DFT results

transition-state theory on optB88-vdW//r²SCAN+rVV10 (no better than guessing on published processes) gives the initial uptake of bis(ethylcyclopentadienyl)ruthenium after the inhibitor trimethoxy(propyl)silane (100 Pa; a full layer wherever it stays) on bare TiN(100) surface relative to an amorphous Si3N4 surface with NH2 and NH densities of 4.3 and 4.3 nm⁻² (precursor pressure of 10 Pa) (remark: r2SCAN+rVV10 missed its lab check on sticking probabilities; first steps on ideal surfaces, not a film's selectivity; one patch of a glass that a learned potential made; the slab has a lower form; this approach missed its lab check on selectivity) a log10 of the uptake rate on TiN(100) over that on Si3N4 (150 °C) of -1.0.